Calculated properties

We ran DFT-r2SCAN on YRhAu₂ [P4/mmm, No. 123] and found that its reflectance dip wavelength is 530 nm and its dip reflectivity R_dip is 54 %. When InF3 (R-3c) is measured, the formation enthalpy is -1189.9 kJ/mol, or -3.0831 eV/atom (298 K). When InF3 [Cmcm] is calculated with DFT-r2SCAN, the formation energy per atom is -2.79 eV/atom. We ran DFT-r2SCAN on MgNi [Pm-3m, No. 221] and found that its absorptive part of the interband relative permittivity at 3 eV is 10 and its absorptive part of the interband relative permittivity at 5 eV is 3.1. We ran DFT-r2SCAN on Ag12Au3In [P4/mmm] and found that its Fermi-level DOS projected onto Ag 4d orbitals (per eV per Ag atom) is 0.042, its Fermi-level DOS projected onto Au 5d orbitals (per eV per Au atom) is 0.061, its Fermi-level DOS projected onto In 5s orbitals (per eV per In atom) is 0.12 and its Fermi-level DOS projected onto In 5p orbitals (per eV per In atom) is 0.48. When BaHgPa₂O₇ [I-4m2, No. 119] is calculated with DFT-r2SCAN, the average net Bader charge per Ba atom is 1.60 e, the average net Bader charge per Hg atom is 1.05 e, the average net Bader charge per Pa atom is 2.96 e and the average net Bader charge per O atom is -1.22 e. When Ca₃SnSe₄ [Cmmm, No. 65] is calculated with r²SCAN+rVV10, the modulus of rigidity (G) is 33.4 GPa, the elastic modulus (E) is 83.1 GPa, the Poisson's ratio is 0.24, the ρ is 4.37 g/cm³, the incompressibility K is 54.0 GPa and the universal anisotropy index A^U is 0.83. When K₃AuSn₄ [Pmmn, No. 59] is calculated with DFT-r2SCAN, the me* (DOS) is 0.69 mₑ, the effective density of states at the conduction band edge at room temperature is 1.4e+19 per cm³, the energy offset of the second conduction band from the first is 0.00 eV, the mh is 0.51 mₑ, the effective hole mass for density of states calculations is 1.8 mₑ and the NV (300 K) is 6e+19 per cm³. When BaSr2Ga2Al3 [P63/mmc] is calculated with DFT-r2SCAN, the electric field gradient Vzz at Ba is -2.44 ×10²¹ V/m², the EFG asymmetry (Ba) is 0.00, the magnitude of the Ba quadrupole coupling constant is 13.9 MHz, the highest nuclear quadrupole resonance frequency of barium is 6.96 MHz, the electric field gradient Vzz at Sr is 0.07 ×10²¹ V/m² and the EFG asymmetry (Sr) is 0.00. When FeCoSb₄ [P2/m, No. 10] is calculated with DFT-r2SCAN, the V/N is 20.3 Å³ per atom. When VNi₃Pt₄ [I4/mmm, No. 139] is calculated with DFT-r2SCAN, the nearest-neighbour bond length d(Ni–Pt) is 2.62 Å and the nearest-neighbour bond length d(V–Pt) is 2.63 Å. When MoGaAl [P1, No. 1] is calculated with DFT-r2SCAN, the absorptive part of the interband relative permittivity at 3 eV is 15 and the absorptive part of the interband relative permittivity at 5 eV is 17. In the lab, Cu2MnGeSe4 (orthorhombic, Pmn21) shows a density of 5.27 g/cm³ (experimental density). We ran DFT-r2SCAN on Cu₂MnGeSe₄ [I-42m, No. 121] and found that its modulus of rigidity (G) is 24.4 GPa, its elastic modulus (E) is 65.0 GPa, its Poisson's ratio is 0.33, its ρ is 5.31 g/cm³, its incompressibility K is 64.6 GPa and its universal anisotropy index A^U is 0.88. When La2MgAu4Sn [P-3m1] is calculated with DFT-r2SCAN, the Sn 5s orbital occupancy per atom is 1.5, the band center ε_5s − EF of occupied Sn states is -7.20 eV, the Sn 5p orbital occupancy per atom is 3.0 and the band center ε_5p − EF of occupied Sn states is -2.47 eV. We ran r²SCAN shifted to the HSE06 gap on Ba₃CaRu₂O₉ [P-3m1, No. 164] and found that its refractive index extrapolated to infinite wavelength is 2.40, its clamped-ion dielectric permittivity ε(∞) is 5.76, its index of refraction at 589 nm is 2.62, its long-wavelength birefringence is 0.003, its birefringence at a wavelength of 589 nm is 0.022 and its direct absorption edge (α = 1 μm⁻¹) is 2.91 eV. When NbMn₂B₄ [Immm, No. 71] is calculated with DFT-r2SCAN, the magnetic moment at the Mn site is 2.37 μB. When Rb₂NbI₄Cl₂ [C2/m, No. 12] is calculated with DFT-HSE06, the calculated electronic band gap is 1.69 eV. When K₃Na₂SnAs₃ [Cmce, No. 64] is calculated with r²SCAN+rVV10, the nearest-neighbour bond length d(Sn–As) is 2.64 Å, the nearest-neighbour bond length d(Na–As) is 2.94 Å and the nearest-neighbour bond length d(K–As) is 3.35 Å. When rhombohedral La₂CoMnO₆ is calculated with r²SCAN+U, the rate of change of the band gap with pressure is 2.2 meV/GPa, the calculated derivative of the band gap with respect to ln V is -0.38 eV, the calculated derivative of the smallest direct gap with respect to ln V is -0.70 eV, the d ln M/d ln V is 0.21 and the incompressibility K is 174 GPa. We ran DFT-r2SCAN on LuRuGe [Pnma, No. 62] and found that its ħω_p (intraband, unscreened) is 3.24 eV, its lowest of the three principal unscreened plasma energies is 2.22 eV, its lowest-energy plasmon is 17.65 eV, its percentage of solar radiation absorbed by an opaque slab is 48 %, its fraction of daylight transmitted by a 10-nm-thick film is 27 % and its spectral width of the hyperbolic regime is 0.00 eV. We ran r²SCAN+rVV10 shifted to the HSE06 gap on RbHBrCl [Cm, No. 8] and found that its refractive index extrapolated to infinite wavelength is 1.57, its clamped-ion dielectric permittivity ε(∞) is 2.48, its index of refraction at 589 nm is 1.60, its long-wavelength birefringence is 0.175, its birefringence at a wavelength of 589 nm is 0.189 and its Abbe no. is 39. When Ra2CuO2Cl [R-3m] is calculated with r²SCAN+rVV10 shifted to the HSE06 gap, the refractive index for 589 nm light polarised normal to the c axis is 1.91 and the real part of the refractive index for E ∥ c at 589 nm is 1.84. We ran r²SCAN+rVV10 on Rb₂CaYbSb₂ [P-4m2, No. 115] and found that its Rb 4p orbital occupancy per atom is 6.0, its mean energy of the filled rubidium 4p states measured from the valence band edge is -13.22 eV, its Yb 5d orbital occupancy per atom is 1.6, its Yb 4f orbital occupancy per atom is 13.9, its mean energy of the filled ytterbium 4f states measured from the valence band edge is -0.03 eV and its Sb 5s orbital occupancy per atom is 1.6. We ran DFT-r2SCAN on NiRhPtSn [F-43m, No. 216] and found that its nearest-neighbour bond length d(Ni–Pt) is 2.68 Å, its nearest-neighbour bond length d(Ni–Rh) is 2.68 Å and its nearest-neighbour bond length d(Rh–Sn) is 2.68 Å. When Hf₃N₂ [R-3c, No. 167] is calculated with DFT-r2SCAN, the nearest-neighbour bond length d(Hf–N) is 2.24 Å. We ran DFT-r2SCAN on YRh₂Ir₃ [P6/mmm, No. 191] and found that its Fermi-level DOS projected onto Y 4d orbitals (per eV per Y atom) is 0.34, its Fermi-level DOS projected onto Rh 4d orbitals (per eV per Rh atom) is 1.18 and its Fermi-level DOS projected onto Ir 5d orbitals (per eV per Ir atom) is 1.05. We ran DFT-r2SCAN on LaPdIn [P-62m, No. 189] and found that its V/N is 24.2 Å³ per atom. When PaFe₄P₁₂ [Im-3, No. 204] is calculated with DFT-r2SCAN, the ρ is 5.88 g/cm³. We ran DFT-r2SCAN on Ti₃CuZn₁₂ [P4/mmm, No. 123] and found that its N(EF) is 0.43 per eV per atom. We ran DFT-r2SCAN on Co₂AuAl₃ [P4/mmm, No. 123] and found that its N(EF) is 0.25 per eV per atom. When CdGeAsP [Cc, No. 9] is calculated with DFT-r2SCAN, the electric field gradient Vzz at Cd is 5.82 ×10²¹ V/m², the EFG asymmetry (Cd) is 0.18, the electric field gradient Vzz at Ge is 0.51 ×10²¹ V/m², the EFG asymmetry (Ge) is 0.59, the magnitude of the Ge quadrupole coupling constant is 2.42 MHz and the highest nuclear quadrupole resonance frequency of germanium is 0.392 MHz. When C₁₂H₁₀ClNO₂Ru [P-1, No. 2] is calculated with r²SCAN+rVV10, the electron effective mass along a direction 15° from [10−1] is 4.0 mₑ, the electron effective mass along a direction 15° from [1−11] is 5.3 mₑ and the electron effective mass along a direction 13° from [110] is 9.6 mₑ. We ran DFT-r2SCAN on RbNaTiO₃ [C2/c, No. 15] and found that its average Bader volume of Rb is 24.3 Å^3, its average Bader volume of Na is 8.2 Å^3, its average Bader volume of Ti is 7.6 Å^3 and its average Bader volume of O is 16.4 Å^3.